InZnF₄ in P1, triclinic was studied in r²SCAN, where its P_sp equals 26.9 μC cm⁻², its barrier height for polarisation switching, upper bound equals 9.4 meV per atom, its upper bound on the polar well depth equals 8.5 meV per atom, its upper bound on the theoretical polarization switching field equals 12.8 MV/cm and its nonpolar reference energy per atom above the polar state equals 8.5 meV per atom. Within PBEsol + SOC, zirconium triiodide in P6₃/mcm, hexagonal is found to have an unscreened plasma energy ħω_pl of 2.2 eV, a ⟨v_F²⟩^(1/2) of 0.37 ×10⁶ m/s, an Allen–Dynes logarithmically averaged phonon energy of 6.7 meV, a coupling-weighted RMS phonon energy of 8.9 meV, an Eliashberg function moment 2∫ω α²F(ω) dω of 35 meV² and a λ-weighted median phonon energy of 6.6 meV.